LaLuY2O6 in Pm; vdW-DF (remark: doubtful: it includes the strain energy of another functional's geometry); energy of mixing from LaYO3 and LuYO3 in the P2/m structure 3.965 meV/atom